Simulation summary

[r²SCAN] Rb3Pm2SmO6 (space group C2/m): me* = 0.61 m_e
[r²SCAN+rVV10] C5H12CdCl3N (space group Cc): density-of-states mass of conduction electrons = 0.96 m_e, effective DOS Nc (T = 300 K) = 2.4e+19 cm^-3, energy distance from the lowest conduction band to the next = 0.45 eV, hole effective mass = 2.6 m_e, mdh* = 4.4 m_e, effective DOS Nv (T = 300 K) = 2.3e+20 cm^-3
[r²SCAN+U+rVV10 shifted to the HSE06 gap] RbZnVCl6 (space group C2): refractive index extrapolated to infinite wavelength = 1.73, ε∞ = 3.00, index of refraction at 589 nm = 1.77, zero-frequency electronic birefringence Δn(0) = 0.033, birefringence at a wavelength of 589 nm = 0.040, Abbe number = 28
[r²SCAN+rVV10] BaSrZn3 intermetallic (space group Cmcm): barium 5p occupation number per atom = 6.0, Ba 5p-band center vs. EF (occupied states) = -14.19 eV, zinc 3d occupation number per atom = 10, Zn 3d-band center vs. EF (occupied states) = -7.33 eV
[r²SCAN+rVV10] NaAg2LaCl6 (space group R-3): me* in the ab plane = 5.7 m_e, me* along c = 8.3 m_e
[r²SCAN+rVV10] C5NCl5 (space group Pc): hole effective mass at 18° from the normal to the ab plane = 3.7 m_e, hole effective mass mh* at 18° from [100] = 13 m_e, effective hole mass parallel to b = 13 m_e
[r²SCAN] ScPd6Ga2 intermetallic (space group C2/m): Re εr at 633 nm wavelength = -2.3, dielectric loss factor ε″ at 633 nm wavelength = 16
[r²SCAN+rVV10] barium gallium antimonide Ba2GaSb2 (space group Ibam), recoil-free γ-ray resonance absorption by antimony-121: antimony isomer shift referenced to InSb = 0.66 mm/s, Mössbauer quadrupole coupling of antimony = 9.15 mm/s, principal EFG component Vzz at the Sb site = -20.9 ×10²¹ V/m², electric field gradient asymmetry η at the antimony nucleus = 0.61
[r²SCAN+rVV10] cesium praseodymium neptunium sulfide Cs3Pr3NpS8 (space group R-3m), recoil-free γ-ray resonance absorption by neptunium-237: neptunium isomer shift referenced to NpAl2 = -3 mm/s
[r²SCAN] Pd2AgGa8 intermetallic (space group C2/m): average Bader volume of Pd = 19.1 Å^3, average Bader volume of Ag = 20.1 Å^3, average Bader volume of Ga = 17.2 Å^3
[r²SCAN] holmium nickel carbide Ho4Ni13C4 (space group Cmmm): lightness (L*) = 77, CIELAB a* = 2, colour coordinate b* = 3, CIELAB chroma = 4
[r²SCAN+rVV10] potassium hafnium sulfide K2HfS3 (space group Cmcm): enthalpy of formation = -1.7 eV/atom
[r²SCAN+U] barium iron oxide Ba3Fe2O7 (space group I4/mmm): Im ε_inter at ħω = 3 eV = 5.6, Im ε_inter at ħω = 5 eV = 1.0
[r²SCAN+rVV10] sodium lead uranium telluride Na2PbUTe4 (space group P2/m): density-of-states mass of conduction electrons = 6.0 m_e, effective DOS Nc (T = 300 K) = 3.7e+20 cm^-3, gap to the next-higher conduction band in the same spin channel = 0.20 eV, hole effective mass = 1.3 m_e, mdh* = 3.4 m_e, effective DOS Nv (T = 300 K) = 1.6e+20 cm^-3
[r²SCAN+rVV10] Cu2ScSb2O4Se2 (space group I4/mmm): enthalpy of formation = -1.5 eV/atom
[r²SCAN] TlSi3BO8 (space group P-1): thallium 6s occupation number per atom = 1.9, mean energy of the filled thallium 6s states measured from the valence band edge = -2.04 eV, thallium 6p occupation number per atom = 0.4, mean energy of the filled thallium 6p states measured from the valence band edge = -2.60 eV, silicon 3p occupation number per atom = 0.9, mean energy of the filled silicon 3p states measured from the valence band edge = -5.22 eV